Simulation summary

Compound; System; Method; Remark; Segregation energy from its most stable site in bulk Mo (negative if bound) (most stable site) [eV]
phosphorus-containing [1-10] symmetric tilt boundary Σ11(113) in bcc molybdenum; 1.01 at/nm² of solute; DFT-PBEsol; the same calculation in r2SCAN missed its lab check; -2.04